Computed values

thermal ALD of RhSi on Si-terminated MnP-type RhSi(011) (axes b < a < c) from Rh(CH2CHCH2)3, then SiH3CH3 (doses: 10 Pa for 2 s then 100 Pa for 10 s, with 5 s purges) was studied in a mean-field microkinetic model on optB88-vdW//rev-vdW-DF2 (worse than guessing on published processes) (remark: this model missed its lab check; growth from the precursor alone may be false; the precursor already loosens a ligand as it lands; the model has no sink for the precursor's carbon, so any that stays limits growth; unlimited, CVD-like growth from an endless supply of gas, with solid C favoured), where its net Rh growth per cycle (400 °C) equals 6.1 atoms/nm² and its net Si growth per cycle (400 °C) equals 8.2 atoms/nm².
Within a mean-field microkinetic model on optB88-vdW//rev-vdW-DF2 (worse than guessing on published processes), thermal ALD of Rh on Rh(111) from Rh(acac)(CO)2, then O2, then H2 (doses: 10 Pa for 2 s then 100 Pa for 10 s then 100 Pa for 10 s, with 5 s purges, acac: acetylacetonate) (remark: this model missed its lab check; the model has no sink for the precursor's carbon, so any that stays limits growth; unlimited, CVD-like growth from an endless supply of gas, with solid C favoured) is found to have a net Rh growth per cycle (300 °C) of 26 atoms/nm² and a net Rh growth per cycle (400 °C) of 510 atoms/nm².